Computed values

crystal & symmetry & system & experimental value & method & remark & result \\
\hline
Fe3C & P6322 & -2.25% biaxial strain in the (0001) plane & - & PBEsol+DMFT & - & largest long-lived d-shell local moment in the paramagnetic state 0.957 μ_B; largest instantaneous d-shell magnetic moment 1.995 μ_B; quasiparticle mass renormalization 2.319 \\
CHf$_2$N$_4$ & No. 164 & +1% (0001) biaxial strain & - & HSE06 hybrid DFT & - & average electron effective mass 0.89 m_0 \\
TaPd7 & I4/mmm & - & - & mBEEF & - & mean density of states in a window of roughly ±0.2 eV centred on E$_F$ 0.426 states/eV per atom \\
C6H2Cl2N2O & P212121 & on the lattice of C6H2Br2N2O & - & DD-r²SCANH & - & computed band gap 4.43 eV \\
BeCd$_4$MgS$_6$ & No. 8 & - & - & DFT (PBEsol) & - & average electron effective mass 0.19 m_0 \\
CoNiPt$_{10}$ & No. 10 & - & - & PET-OMat-S (machine-learned potential) & not the ground state & formation energy per atom 0.02 eV/atom \\
CNTa$_2$ & No. 156 & - & - & r2SCAN meta-GGA & - & average volume per atom 13.5 Å3/atom \\
BrCsF$_2$ & No. 166 & - & - & WC & - & computed min. direct gap 3.311 eV \\
IrSn$_4$ & No. 68 & -2% axial strain in the [001] direction & - & vdW-DF2 & doubtful & mean density of states in a window of roughly ±0.2 eV centred on E$_F$ 0.379 states/eV per atom \\
Co & Fm-3m & -1% uniaxial strain along [001] & unstrained Co (A1, Fm-3m): band gap = 0 eV (metallic, no gap) & HSE06 hybrid DFT & - & computed band gap 0.00 eV \\
AsBa$_2$BiLi$_2$ & No. 40 & - & - & vdW-DF-C09 & doubtful: it includes the strain energy of another functional's geometry & formation energy per atom -1.02 eV/atom \\
Y4Sb3Te & Pmm2 & - & - & BEEF-vdW & - & formation energy per atom -1.16 eV/atom \\
FeLa$_2$LiO$_6$ & No. 148 & -3% (11$\bar{2}$0) biaxial strain & - & HSEsol & not the ground state; doubtful & average electron effective mass 1.43 m_0 \\
Cl$_6$KNiY & No. 149 & - & - & DFT (PBEsol) & doubtful & average electron effective mass 6.96 m_0 \\
CdO$_6$Sb$_2$ & No. 162 & - & - & MACE-MPA-0 (machine-learned potential) & - & average volume per atom 13.4 Å3/atom \\
LuScS2 & P-3m1 & - & - & PET-OMat-S (machine-learned potential) & - & bulk modulus K 100 GPa \\
4Hc-TaSe2 & P63mc & - & - & vdW-DF2 & - & mean density of states in a window of roughly ±0.4 eV centred on E$_F$ 0.721 states/eV per atom \\
C$_4$H$_5$N$_3$O$_5$ & No. 2 & - & - & vdW-DF-C09 & doubtful: it includes the strain energy of another functional's geometry & formation energy per atom -0.59 eV/atom \\
Al$_3$Mo$_2$ & No. 139 & P = 4.5 GPa & - & DFT (PBEsol) & - & reflectance (589 nm) 56.28 %; optical constant n at 589 nm 3.074; imaginary part of the refractive index at 589 nm 3.396; optical constant n at 193 nm 1.972; imaginary part of the refractive index at 193 nm 2.981 \\
MnBiO4 & I41/amd & spins up-up-down-down & - & HSE06 hybrid DFT & - & magnetization M 0.00 μB per atom \\
C$_{42}$H$_{24}$N$_{16}$O$_2$ & No. 2 & - & - & r²SCAN+rVV10 & doubtful: the cell isn't fully relaxed & formation energy per atom 0.07 eV/atom \\
Cs$_2$CuKRb$_2$Sb$_2$ & No. 166 & +1% (10$\bar{1}$0) biaxial strain & - & vdW-DF-cx & - & computed band gap 0.66 eV \\
CoNi$_5$ & No. 10 & - & - & DFT (PBEsol) & - & mean density of states in a window of roughly ±0.2 eV centred on E$_F$ 1.375 states/eV per atom; DOS spin polarization near E$_F$ -76.27 %; maximum spin magnetic moment on a single atom 1.691 μ_B \\
Br$_5$Cs$_2$OW & No. 107 & - & - & r2SCAN meta-GGA & doubtful: a missing or small moment may come from starting with too little spin, or none & mean density of states in a window of roughly ±0.2 eV centred on E$_F$ 0.465 states/eV per atom \\
Cu$_{13}$Pd$_2$ & No. 2 & - & - & BEEF-vdW & - & mean density of states in a window of roughly ±0.4 eV centred on E$_F$ 0.315 states/eV per atom \\
ScZnAlSn & Pmmm & - & - & OFR2 & - & average volume per atom 18.3 Å3/atom \\
As$_3$B$_5$PSb & No. 160 & (10$\bar{1}$0) plane strained biaxially by +3%, remaining dimensions unchanged & - & HSE06 hybrid DFT & - & computed min. direct gap 2.058 eV; ΔE vs. the undeformed cell 27.59 meV/atom; average in-plane stress (σ$_{xx}$ + σ$_{yy}$)/2 (tensile > 0) 9.906 GPa \\
Hf3Pb3C4Ge2 & Pmm2 & - & - & r2SCAN meta-GGA & doubtful: it includes the strain energy of another functional's geometry & formation energy per atom 0.64 eV/atom \\
BrF$_3$PdTl$_2$ & No. 38 & - & - & DFT (PBEsol) & - & crystal density 7.147 g/cm³; average nearest-neighbor distance 2.274 Å; cell parameter a 3.803 Å; unit-cell edge length b 9.780 Å; c lattice constant 8.147 Å; mean bond length between the Tl site and its 6 nearest neighbours 2.849 Å \\
Nb2CoAl4 & Cm & spins ferromagnetic & - & DFT-LDA & doubtful: it includes the strain energy of another functional's geometry & formation energy per atom -0.23 eV/atom \\
Y2Co2In & P4/mbm & - & - & DFT (PBEsol) & doubtful & mean density of states in a window of roughly ±0.2 eV centred on E$_F$ 0.859 states/eV per atom; DOS spin polarization near E$_F$ -20.66 %; maximum spin magnetic moment on a single atom 0.457 μ_B \\
Y4FeRuCo2 & Pm & +0.75% biaxial strain in the (010) plane & - & MACE-MPA-0 (machine-learned potential) & - & average volume per atom 21.4 Å3/atom \\